## TiO2 (space group P3_121), +1.6% uniaxial strain along [1-100], other dimensions held
GFN1-xTB (tight binding) results
energy relative to the unstrained cell: 1.092 meV/atom
uniaxial stress, positive in tension: 1.276 GPa

## B2 ZnTi, +0.8% biaxial strain in the (001) plane
WC results
energy relative to the unstrained cell: 0.537 meV/atom
mean in-plane stress, positive in tension: 0.777 GPa

## LaKTe2 (space group R-3m), +1% uniaxial strain along [1-100]
revPBE results
energy relative to the unstrained cell: 0.427 meV/atom
uniaxial stress, positive in tension: 0.341 GPa

## ordered Si0.5Ge0.5 (space group P3m1), +1% uniaxial strain along [1-100]
GFN1-xTB (tight binding) results
energy relative to the unstrained cell: 0.764 meV/atom
uniaxial stress, positive in tension: 1.063 GPa

## ordered MoS1.5Se0.5, two-dimensional (2D) nanosheet, +2% biaxial strain in its plane
Stillinger-Weber (force field) results
energy relative to the unstrained cell: 8.912 meV/atom
mean in-plane stress, positive in tension: 2.336 N/m

## NiO (space group P4_2/mmc), -1% uniaxial strain along [100]
rigid-ion Morse (force field) results
energy relative to the unstrained cell: 0.989 meV/atom
uniaxial stress, positive in tension: -2.704 GPa

## AlGaInN3 (space group P3m1), -2.25% biaxial strain in the (0001) plane, other dimensions held
DFT-PBE results
energy relative to the unstrained cell: 16.18 meV/atom
mean in-plane stress, positive in tension: -9.274 GPa

## ordered Hg0.375Zn0.625S (space group P3m1), +3% biaxial strain in the (0001) plane
MACE-MPA-0 (machine-learned potential) results
energy relative to the unstrained cell: 13.25 meV/atom
mean in-plane stress, positive in tension: 2.999 GPa

## MoHfS4 (space group P-6m2), -0.5% biaxial strain in the (0001) plane
PBE+D3(BJ) results
energy relative to the unstrained cell: 0.810 meV/atom
mean in-plane stress, positive in tension: -1.207 GPa

## cinnabar HgTe, +0.75% biaxial strain in the (0001) plane
PET-MAD-S 1.6 (machine-learned potential) results
energy relative to the unstrained cell: 0.189 meV/atom
mean in-plane stress, positive in tension: 0.119 GPa

## Ga3ScO6 (space group Cm), -2.4% biaxial strain in the (001) plane
GFN1-xTB (tight binding) results
energy relative to the unstrained cell: 9.452 meV/atom
mean in-plane stress, positive in tension: -5.968 GPa

## Zr2TiS6, two-dimensional (2D) nanosheet, +1.2% uniaxial strain in its plane, at right angles to a shortest lattice vector
DFT-PBEsol results
energy relative to the unstrained cell: 1.223 meV/atom
uniaxial stress, positive in tension: 0.909 N/m

## Mn2LaGe2 (space group I4/mmm), -4.5% biaxial strain in the (001) plane
MACE-MPA-0 (machine-learned potential) results
energy relative to the unstrained cell: 21.09 meV/atom
mean in-plane stress, positive in tension: -3.922 GPa

## wurtzite GaN (space group P63mc), +2% biaxial strain in the (0001) plane, other dimensions held
GFN1-xTB (tight binding) results
energy relative to the unstrained cell: 7.361 meV/atom
mean in-plane stress, positive in tension: 4.315 GPa

## SnSi2O6 (space group C2/c), -0.5% biaxial strain in the (100) plane
DFT-PBEsol results
energy relative to the unstrained cell: 0.537 meV/atom
mean in-plane stress, positive in tension: -1.094 GPa

## BiRbO3 (space group Pm-3m), -2.4% uniaxial strain along [110], other dimensions held
PET-OMat-S (machine-learned potential) results
energy relative to the unstrained cell: 4.971 meV/atom
uniaxial stress, positive in tension: -4.198 GPa

## half-Heusler BiPdY, +2% uniaxial strain along [110]
DFT-PBE results
energy relative to the unstrained cell: 2.779 meV/atom
uniaxial stress, positive in tension: 1.952 GPa

## ordered Ta0.5Nb0.5Co3 (space group P-6m2), +2.4% uniaxial strain along [0001], other dimensions held
PET-OMat-S (machine-learned potential) results
energy relative to the unstrained cell: 7.924 meV/atom
uniaxial stress, positive in tension: 8.499 GPa

## Hf2S2SeTe, sheet, +2.4% biaxial strain in its plane
DFT-PBE results
energy relative to the unstrained cell: 11.25 meV/atom
mean in-plane stress, positive in tension: 1.835 N/m

## AgW6 (space group Fmmm), +1.6% biaxial strain in the (100) plane, other dimensions held
DFT-PBEsol results
remark: doubtful
energy relative to the unstrained cell: 14.11 meV/atom

## low quartz (SiO2), +1.6% biaxial strain in the (0001) plane, other dimensions held
DFT (LDA) results
energy relative to the unstrained cell: 1.285 meV/atom
mean in-plane stress, positive in tension: 1.314 GPa

## MoP2 (space group Cmc2_1), +4.5% shear strain between [100] and [010]
PET-MAD-S 1.6 (machine-learned potential) results
energy relative to the unstrained cell: 9.745 meV/atom
shear stress: 4.644 GPa

## MnBaSb2 (space group I4/mmm), -1.2% biaxial strain in the (100) plane
CHGNet 0.3.0 (machine-learned potential) results
energy relative to the unstrained cell: 1.122 meV/atom
mean in-plane stress, positive in tension: -0.493 GPa

## NiRuGe2 (space group P2_1), +3% biaxial strain in the (010) plane
DFT-PBE results
energy relative to the unstrained cell: 15.71 meV/atom
mean in-plane stress, positive in tension: 5.974 GPa

## Ti2LaKO6 (space group P4/mmm), -2.4% biaxial strain in the (001) plane
PET-OMat-S (machine-learned potential) results
energy relative to the unstrained cell: 14.33 meV/atom
mean in-plane stress, positive in tension: -8.076 GPa

## ordered In0.75Ga0.25P0.75As0.25 (space group R3m), +2% biaxial strain in the (0001) plane, other dimensions held
DFT-PBEsol results
energy relative to the unstrained cell: 9.059 meV/atom
mean in-plane stress, positive in tension: 2.861 GPa

## tetragonal SrSnO3 (space group I4/mcm), +3% biaxial strain in the (100) plane
SevenNet-l3i5 (machine-learned potential) results
energy relative to the unstrained cell: 19.17 meV/atom
mean in-plane stress, positive in tension: 7.092 GPa

## ordered SrHf0.5Ti0.5O3 (space group Amm2), -1% uniaxial strain along [010]
SevenNet-0 (machine-learned potential) results
energy relative to the unstrained cell: 0.886 meV/atom
uniaxial stress, positive in tension: -2.120 GPa

## ordered In0.4Ga0.4Al0.2As (space group Imm2), +2.4% biaxial strain in the (001) plane
DFT-PBEsol results
energy relative to the unstrained cell: 7.728 meV/atom
mean in-plane stress, positive in tension: 2.052 GPa

## MnP-type PtSi, -3.6% biaxial strain in the (001) plane
DFT-PBE results
energy relative to the unstrained cell: 35.12 meV/atom
mean in-plane stress, positive in tension: -10.35 GPa

## AuCdP3 (space group C2/m), -1% biaxial strain in the (010) plane
SevenNet-0 (machine-learned potential) results
energy relative to the unstrained cell: 0.766 meV/atom
mean in-plane stress, positive in tension: -0.614 GPa

## CaMgNH (space group I41md), -1.5% biaxial strain in the (100) plane
DFT (LDA) results
energy relative to the unstrained cell: 3.195 meV/atom
mean in-plane stress, positive in tension: -2.814 GPa